DFT results

formula & case & functional & remark & result \\
\hline
polar orthorhombic ZrO$_2$ (space group 29) with cation-site Ca at 3.12% and compensating O vacancies on 1.56% of the O sublattice & Zr$_{31}$CaO$_{63}$ SQS (one configuration), (111) film strained biaxially by -1%, collective polarization reversal, o-t-o path & DFT (LDA) & not checked against measurements & ferroelectric switching barrier 30.0 meV per formula unit; energy difference between the reversed and initial states at fixed dopant positions 16.1 meV per formula unit; spontaneous polarization P$_s$ (half the switched charge along c) 52.5 μC/cm² \\
polar orthorhombic (space group No. 29) HfO$_2$ co-substituted with Gd (6.25% of cation sites) and Sc (6.25% of cation sites) plus compensating O-site vacancies (3.12% of O sites) & no applied stress, one quasirandom Hf$_{28}$Gd$_2$Sc$_2$O$_{62}$ supercell, lowest-energy route found for polarity inversion of 32 f.u., path unconstrained & DFT (r2SCAN) & not checked against measurements & ferroelectric switching barrier 39.3 meV per formula unit \\
Pca2_1 HfO$_2$:V with 12.5% V and 3.12% charge-compensating vacancies, both on the cation sublattice & σ = 0, Hf$_{27}$V$_4$O$_{64}$ SQS (one configuration), homogeneous P reversal through P4_2/nmc & DFT (LDA) & not checked against measurements; the tetragonal structure is distorted & ferroelectric switching barrier 98.7 meV per formula unit; energy difference between the reversed and initial states at fixed dopant positions 45.3 meV per formula unit; spontaneous polarization P$_s$ (half the switched charge along c) 48.5 μC/cm² \\
polar Pca2₁ phase of Hf$_{0.5}$Zr$_{0.5}$O$_2$ with 6.25 cat.% Ga and 6.25 cat.% Ta & unstressed, one Hf$_{14}$Zr$_{14}$Ga$_2$Ta$_2$O$_{64}$ SQS, uniform polarization inversion, SA-type oxygen displacement across the cation planes, Pbcm structure on the path & DFT (PBEsol) & not checked against measurements & ferroelectric switching barrier 143.2 meV per formula unit; energy difference between the reversed and initial states at fixed dopant positions 3.0 meV per formula unit; spontaneous polarization P$_s$ (half the switched charge along c) 71.8 μC/cm² \\
wurtzite GaN doped with 4.17% Sb on the cation sites & no applied stress, one quasirandom Ga$_{46}$Sb$_2$N$_{48}$ supercell, lowest-energy route found for polarity inversion of 48 f.u., path unconstrained & r2SCAN+rVV10 & not checked against measurements; the saddle is unconfirmed; may be too low & ferroelectric switching barrier 118.5 meV per formula unit \\
Pca2_1 HfO$_2$:Y with 6.25% Y on the cation sublattice and 1.56% compensating plus 3.12% uncompensated V_O on the O sublattice & no applied stress, one quasirandom Hf$_{30}$Y$_2$O$_{61}$ supercell, lowest-energy route found for polarity inversion of 32 f.u., path unconstrained & DFT (LDA) & not checked against measurements; an electronic state is unsure; the saddle is unconfirmed; a path that begins at a vacancy wasn't tried & ferroelectric switching barrier 48.3 meV per formula unit \\
wurtzite AlN doped with 33.3% Gd on the cation sites & (0001) film, in-plane biaxial strain 0%, a single quasi-random Al$_{32}$Gd$_{16}$N$_{48}$ configuration, best (lowest) unconstrained path found for reversing P in 48 f.u. & DFT (r2SCAN) & not checked against measurements & ferroelectric switching barrier 21.4 meV per formula unit \\
wurtzite AlN doped with 16.7% B on the cation sites & (0001) film, in-plane biaxial strain +1%, a single quasi-random Al$_{40}$B$_8$N$_{48}$ configuration, best (lowest) unconstrained path found for reversing P in 48 f.u. & DFT (PBEsol) & not checked against measurements & ferroelectric switching barrier 77.2 meV per formula unit \\
polar Pca2₁ phase of ZrO$_2$ with 12.5 cat.% Lu and 12.5 cat.% Nb & no applied stress, one quasirandom Zr$_{24}$Lu$_4$Nb$_4$O$_{64}$ supercell, lowest-energy route found for polarity inversion of 32 f.u., path unconstrained & DFT (r2SCAN) & not checked against measurements & ferroelectric switching barrier 20.4 meV per formula unit \\
Zn-doped wurtzite Al$_{0.75}$Sc$_{0.25}$N with 18.8% cation substitution and compensating N vacancies on 6.25% of N sites & zero stress, one Al$_{27}$Sc$_{12}$Zn$_9$N$_{45}$ SQS supercell, coherent switching path through the planar layered-hexagonal structure & r2SCAN+rVV10 & not checked against measurements & ferroelectric switching barrier 62.2 meV per formula unit; energy difference between the reversed and initial states at fixed dopant positions -6.7 meV per formula unit \\
wz-AlN:Zn,Si with 8.33% Zn and 8.33% Si as percentages of all cation sites & (0001) film, in-plane biaxial strain -1%, a single quasi-random Al$_{40}$Zn$_4$Si$_4$N$_{48}$ configuration, best (lowest) unconstrained path found for reversing P in 48 f.u. & HSE06 on r2SCAN+rVV10 geometries & not checked against measurements & ferroelectric switching barrier 90.4 meV per formula unit \\
B-doped wurtzite AlN with B on 8.33% of cation sites, filling adjacent (0001) planes one after another & free of stress, Al$_{44}$B$_4$N$_{48}$ per cell, easiest unconstrained route found for 180° polarization switching in 48 formula units & DFT (r2SCAN) & not checked against measurements & ferroelectric switching barrier 82.7 meV per formula unit \\
wurtzite Al0.67Sc0.33N with La on 8.33% of the cation sites & (0001) film at +1% biaxial strain, one quasi-random Al28Sc16La4N48 cell, uniform polarization reversal through the layered hexagonal structure & HSE06 on r2SCAN+rVV10 geometries & not checked against measurements & ferroelectric switching barrier 244.1 meV per formula unit \\
oxygen-deficient ferroelectric o-phase HfO$_2$ (Pca2_1), uncompensated, O-site vacancy fraction 3.12% & (001) film at 0% biaxial strain, Hf32O62 cell, uniform polarization reversal through the tetragonal structure & r2SCAN+rVV10 & not checked against measurements & ferroelectric switching barrier 82.9 meV per formula unit; energy difference between the reversed and initial states at fixed dopant positions 0.0 meV per formula unit; spontaneous polarization P$_s$ (half the switched charge along c) 55.2 μC/cm² \\
polar Pca2₁ phase of Hf$_{0.5}$Zr$_{0.5}$O$_2$ with 6.25 cat.% Al and 6.25 cat.% Ta & σ = 0, Hf$_{14}$Zr$_{14}$Al$_2$Ta$_2$O$_{64}$ SQS (one configuration), homogeneous P reversal through P4_2/nmc & r2SCAN+rVV10 & not checked against measurements; the tetragonal structure is distorted & ferroelectric switching barrier 42.2 meV per formula unit; energy difference between the reversed and initial states at fixed dopant positions 3.8 meV per formula unit; spontaneous polarization P$_s$ (half the switched charge along c) 48.6 μC/cm² \\
HfO$_2$:Ti (Pca2₁, Ti on 6.25% of cation sites) & Hf$_{30}$Ti$_2$O$_{64}$ SQS (one configuration), (001) film strained biaxially by -1%, collective polarization reversal, o-t-o path & DFT (PBEsol) & not checked against measurements & ferroelectric switching barrier 83.8 meV per formula unit; energy difference between the reversed and initial states at fixed dopant positions 2.0 meV per formula unit; spontaneous polarization P$_s$ (half the switched charge along c) 58.2 μC/cm² \\
polar orthorhombic (Pca21) Hf0.5Zr0.5O2 with Sc on 3.12% of the cation sites and Ta on 3.12% of the cation sites & stress-free, one quasi-random Hf15Zr15ScTaO64 cell, uniform polarization reversal with the polar and spacer layers swapping roles & DFT (PBEsol) & not checked against measurements; another path to the same state is lower & ferroelectric switching barrier 90.5 meV per formula unit \\
polar orthorhombic (Pca21) HfO2 with Ce on 6.25% of the cation sites & (111) film at +2% biaxial strain, one quasi-random Hf30Ce2O64 cell, uniform polarization reversal with oxygen crossing the cation planes, through Pbcm & DFT (r2SCAN) & not checked against measurements & ferroelectric switching barrier 189.0 meV per formula unit; energy difference between the reversed and initial states at fixed dopant positions -6.3 meV per formula unit; spontaneous polarization P$_s$ (half the switched charge along c) 74.6 μC/cm² \\
wurtzite-type Zn$_{0.67}$Mg$_{0.33}$O containing Ti at 2.08% of cation sites and charge-balancing cation vacancies at 2.08% of cation sites & zero stress, one Zn$_{30}$Mg$_{16}$TiO$_{48}$ SQS supercell, coherent switching path through the planar layered-hexagonal structure & DFT (r2SCAN) & not checked against measurements & ferroelectric switching barrier 38.8 meV per formula unit; energy difference between the reversed and initial states at fixed dopant positions 5.4 meV per formula unit; spontaneous polarization P$_s$ (half the switched charge along c) 79.5 μC/cm² \\
HfO$_2$:(Gd,F) in the polar Pca2₁ phase, 3.12% cation-site Gd and 1.56% anion-site F & σ = 0, Hf$_{31}$GdO$_{63}$F SQS (one configuration), homogeneous P reversal through P4_2/nmc & DFT (LDA) & not checked against measurements & ferroelectric switching barrier 74.5 meV per formula unit; energy difference between the reversed and initial states at fixed dopant positions 2.8 meV per formula unit; spontaneous polarization P$_s$ (half the switched charge along c) 54.8 μC/cm² \\
Hf$_{0.5}$Zr$_{0.5}$O$_2$:C (Pca2₁, C on 6.25% of cation sites) & no applied stress, one quasirandom Hf$_{15}$Zr$_{15}$C$_2$O$_{64}$ supercell, lowest-energy route found for polarity inversion of 32 f.u., path unconstrained & DFT (r2SCAN) & not checked against measurements & ferroelectric switching barrier 41.5 meV per formula unit \\
polar orthorhombic (Pca21) Hf0.5Zr0.5O2 with Sn on 6.25% of the cation sites & stress-free, one quasi-random Hf15Zr15Sn2O64 cell, uniform polarization reversal through the tetragonal structure & DFT (LDA) & not checked against measurements & ferroelectric switching barrier 53.7 meV per formula unit; energy difference between the reversed and initial states at fixed dopant positions 1.0 meV per formula unit; spontaneous polarization P$_s$ (half the switched charge along c) 55.3 μC/cm² \\
polar orthorhombic (Pca21) ZrO2 with Y on 6.25% of the cation sites, Ge on 3.12% of the cation sites and compensating vacancies on 1.56% of the O sites & stress-free, one quasi-random Zr29Y2GeO63 cell, uniform polarization reversal with oxygen crossing the cation planes, through Pbcm & DFT (PBEsol) & not checked against measurements & ferroelectric switching barrier 126.2 meV per formula unit; energy difference between the reversed and initial states at fixed dopant positions 6.0 meV per formula unit; spontaneous polarization P$_s$ (half the switched charge along c) 69.4 μC/cm² \\
polar orthorhombic HfO$_2$ (space group 29) with cation-site Al at 6.25% and compensating O vacancies on 1.56% of the O sublattice & Hf$_{30}$Al$_2$O$_{63}$ SQS (one configuration), (001) film strained biaxially by +1%, collective polarization reversal, o-t-o path & HSE06 on r2SCAN+rVV10 geometries & not checked against measurements; the tetragonal structure is no minimum here, so the path may pass by others & ferroelectric switching barrier 41.8 meV per formula unit \\
wurtzite GaN with Mg on 4.17% of the cation sites and O on 4.17% of the anion sites & stress-free, one quasi-random Ga46Mg2N46O2 cell, uniform polarization reversal through the layered hexagonal structure & DFT (LDA) & not checked against measurements & ferroelectric switching barrier 442.0 meV per formula unit; energy difference between the reversed and initial states at fixed dopant positions 0.4 meV per formula unit \\
ZrO$_2$:Ge (Pca2₁, Ge on 6.25% of cation sites) & (001) film, in-plane biaxial strain +1%, a single quasi-random Zr$_{30}$Ge$_2$O$_{64}$ configuration, best (lowest) unconstrained path found for reversing P in 32 f.u. & DFT (r2SCAN) & not checked against measurements & ferroelectric switching barrier 2.7 meV per formula unit \\
Hf$_{0.5}$Zr$_{0.5}$O$_2$:Ge (Pca2₁, Ge on 6.25% of cation sites) & Hf$_{15}$Zr$_{15}$Ge$_2$O$_{64}$ SQS (one configuration), (001) film strained biaxially by -2%, collective polarization reversal, o-t-o path & DFT (LDA) & not checked against measurements & ferroelectric switching barrier 38.7 meV per formula unit; energy difference between the reversed and initial states at fixed dopant positions 9.5 meV per formula unit; spontaneous polarization P$_s$ (half the switched charge along c) 55.6 μC/cm² \\
polar orthorhombic (Pca21) Hf0.5Zr0.5O2 with Mg on 3.12% of the cation sites and compensating vacancies on 1.56% of the O sites & (111) film at +1% biaxial strain, one quasi-random Zr16Hf15MgO63 cell, lowest unconstrained path found for polarization reversal in 32 formula units & r2SCAN+rVV10 & not checked against measurements; the saddle is unconfirmed & ferroelectric switching barrier 37.4 meV per formula unit \\
wurtzite AlN doped with 4.17% B on the cation sites & (0001) film, in-plane biaxial strain 0%, a single quasi-random Al$_{46}$B$_2$N$_{48}$ configuration, best (lowest) unconstrained path found for reversing P in 48 f.u. & r2SCAN+rVV10 & not checked against measurements & ferroelectric switching barrier 87.7 meV per formula unit \\
polar Pca2₁ phase of ZrO$_2$ with 6.25 cat.% Gd and 6.25 cat.% Nb & unstressed, one Zr$_{28}$Gd$_2$Nb$_2$O$_{64}$ SQS, uniform polarization inversion, SA-type oxygen displacement across the cation planes, Pbcm structure on the path & r2SCAN+rVV10 & not checked against measurements & ferroelectric switching barrier 119.9 meV per formula unit; energy difference between the reversed and initial states at fixed dopant positions 0.9 meV per formula unit; spontaneous polarization P$_s$ (half the switched charge along c) 66.3 μC/cm² \\
polar orthorhombic (space group No. 29) ZrO$_2$ co-substituted with Gd (6.25% of cation sites) and Ge (3.12% of cation sites) plus compensating O-site vacancies (1.56% of O sites) & mechanically free, single SQS configuration Zr$_{29}$Gd$_2$GeO$_{63}$, uniform polarization flip, spacer layers turn polar and polar layers turn into spacers & DFT (r2SCAN) & not checked against measurements & ferroelectric switching barrier 28.1 meV per formula unit; energy difference between the reversed and initial states at fixed dopant positions 22.6 meV per formula unit; spontaneous polarization P$_s$ (half the switched charge along c) 43.1 μC/cm² \\
wurtzite GaN doped with 8.33% B on the cation sites & biaxially strained (-3%) (0001) film, single Ga$_{44}$B$_4$N$_{48}$ SQS, coherent polarization reversal through the layered hexagonal phase & HSE06 on r2SCAN+rVV10 geometries & not checked against measurements & ferroelectric switching barrier 530.4 meV per formula unit \\